## CaMnFeSi2 (I-4m2), Al-on-Fe substitution, 1/5 substitution
HSE06 results
remark: doubtful: it includes the strain energy of another functional's geometry
energy of substitution: -1.7 eV

## Mn2Fe2Pd3 (Imm2)
PBEsol+DMFT results
largest long-lived d-shell local moment in the paramagnetic state: 2.828 μB
largest equal-time local magnetic moment of any d shell: 3.224 μB

## Zr4GaN2S (P-6m2), Bi substituting for Zr (site 2 of 2), 1 in 16
HSE06 results
remark: doubtful
energy of substitution: 3.7 eV

## Ca6Mg5Al (C2/m), neutral vacant Mg site (site 3 of 3), supercell size: 24 atoms, reference: pure elements
HSE06 results
remark: doubtful: it includes the strain energy of another functional's geometry
formation energy E_f: 0.6 eV

## GaAl3N2P2 (Cm), (010) surface, 3.5 Å film
GGA-PBEsol results
surface energy: 0.5 J m-2

## Li5NBr2 (010) (Immm), slab thickness = 14.9 Å
r²SCAN results
theoretical E_g: 1.6 eV

## HgZn2S3 (Pmm2), neutral Zn vacancy (site 2 of 3), 48-atom cell, from the pure elements
WC results
formation energy E_f: 3.6 eV

## WPt4Cu3 (I4/mmm), (100) surface, 9.7 Å film
r²SCAN results
density of states within about 0.2 eV of the Fermi energy: 0.627 states/eV per atom

## Pt3AuZn2 (P4/mmm), neutral O interstitial, 24 atoms/cell
optPBE-vdW results
density of states within about 0.4 eV of the Fermi energy: 0.368 states/eV per atom

## VNbO4 (Pmma), neutral vanadium self-interstitial, supercell size: 24 atoms, reference: pure elements
GGA-PBEsol results
formation energy E_f: 3.7 eV

## La2Ni2Ga (C2/c), (010) surface, 8.2 Å film
GGA-PBEsol results
vacuum work function: 3.1 eV

## Ni7Al3 (C2/m), neutral Al antisite on the Ni site (site 2 of 4), 30 atoms/cell
r²SCAN results
average nearest-neighbor outward relaxation at the defect site: 0.026 Å
maximum host-atom displacement Δr_max: 0.205 Å